Simulation summary

At the r2SCAN level, BaLiAgGa (P2_1/m, No. 11) (SL with (m, n) = (2, 2)) shows a mean distance from Li to its 6 nearest neighbours of 2.741 Å and a mean distance from Ag to its 6 nearest neighbours of 2.744 Å.